According to HSE03, Li3GaI4 (space group No. 139) has a computed band gap of 2.05 eV. At the SCAN+rVV10 level, ordered TlCd0.5Zn0.5F3 (space group No. 123) shows a volume of 15.4 Å³ per atom. According to PBEsol, Ca2YS3 (space group No. 164) has a formation energy of -2.20 eV per atom. At the vdW-DF3-opt2 level, ordered In2CS0.5Se0.5 (space group No. 82) shows a formation energy of 0.15 eV per atom. According to r2SCAN, Rb2CuAgZn2Se4 (space group No. 12) (-2.4% uniaxial strain along [100]) has a lowest optical phonon at the zone centre (negative if imaginary) of 23.80 cm⁻¹, a mean electronic relative permittivity of 5.057 and a long-wavelength refractive index (mean over directions) of 2.249. At the HSE06 level, ordered Mg0.25Zn0.75S (space group No. 160) shows a lowest optical phonon at the zone centre (negative if imaginary) of 53.22 cm⁻¹. At the HSE06 level, Fr2Ga2As2O (space group No. 12) shows a computed smallest direct gap of 1.603 eV. According to PBEsol, BaSrMgMoO6 (space group No. 216) (remark: without LO-TO splitting) has a highest zone-center phonon frequency of 802 cm⁻¹. According to LDA (VWN), Pt3Pd (space group I4/mmm) (+3% biaxial strain in the (001) plane, other dimensions held) has a computed band gap of 0.00 eV. According to r2SCAN, KNaLiVTe4 (space group No. 82) has a volume of 34.6 Å³ per atom. At the SCAN+rVV10 level, Sr3PBr3 (space group No. 221) shows a mean electron effective mass of 0.41 electron masses. According to rev-vdW-DF2, BaPdCuGa (space group No. 160) has a formation energy of -0.44 eV per atom. According to rSCAN, Ni2Ga2Al (space group No. 164) (remark: doubtful: it includes the strain energy of another functional's geometry) has a formation energy of -0.51 eV per atom. According to PBEsol, Ca2Pt3Si (space group R-3m) has a resistivity times mean free path, ρλ (in the basal plane) of 18.56 10⁻¹⁶ Ω m², a resistivity times mean free path, ρλ (along c) of 7.898 10⁻¹⁶ Ω m², a Poisson's ratio (Hill average) of 0.314, a longitudinal speed of sound in a polycrystal of 4.453 km/s, a transverse speed of sound in a polycrystal of 2.320 km/s and an elastic Debye temperature of 297.2 K. According to PBEsol, Sc8SiC5 (space group No. 82) has a shear modulus (Hill average) of 66.00 GPa, a Young's modulus (Hill average) of 160.3 GPa, a highest zone-centre vibration of the computed cell of 553.7 cm⁻¹, an energy of mixing from Sc4C3 and Sc4Si3 in the I-43d structure of 115.8 meV/atom, a Poisson's ratio (Hill average) of 0.214 and a longitudinal speed of sound in a polycrystal of 6.930 km/s. According to LDA, Sc2Se2Te (space group No. 71) has a formation energy of -1.56 eV per atom.